{"compound": "AlN", "system": "complex of a C-for-N substitution and a Ge-for-Al substitution, charge -1, spin 1/2, about Cs symmetry, nucleus: N with 3 Al at 1.86 to 1.87 Å and 1 Ge at 2.05 Å, 2.05 Å from the atom with the most spin", "method": "PBEsol on HSE06 geometries", "remark": "this charge is never the stable one", "isotropic ¹⁴N hyperfine coupling a [MHz]": 59.5, "axial ¹⁴N hyperfine coupling b (A∥ = a + 2b) [MHz]": 4.38, "quadrupole coupling eQVzz/h of ¹⁴N [MHz]": 1.36, "net spin on the atom (in its Voronoi cell) [electrons]": 0.110}
{"compound": "h-BN", "space_group": "P6₃/mmc, No. 194", "system": "complex of a C-for-N substitution and a H interstitial defect, at the measured lattice, charge -1, spin 1/2, about C3v symmetry, nucleus: N with 3 B at 1.44 to 1.45 Å, 5.16 Å from the atom with the most spin, mean of 3 alike", "method": "HSE06 hybrid DFT", "remark": "this charge is never the stable one", "isotropic ¹⁴N hyperfine coupling a [MHz]": 1.07, "axial ¹⁴N hyperfine coupling b (A∥ = a + 2b) [MHz]": 0.13, "quadrupole coupling eQVzz/h of ¹⁴N [MHz]": -0.12, "field-gradient asymmetry η": 0.11, "net spin on the atom (in its Voronoi cell) [electrons]": 0.004, "net p spin on the atom (in its PAW sphere) [electrons]": 0.001}